DFT results

Ir/Au(111) (single adatom, B step, triangular microfacet)
functional: r2SCAN+rVV10
remark: the adatom is metastable, as it's lower once it enters or rearranges the surface; functionals disagree on its spin
shortest distance to an Au atom at the bottom of the step: 2.54 angstrom
Bader charge at the step's foot: 0.03 e
magnitude of the Hirshfeld-partitioned spin moment at the step foot: 1.05 μB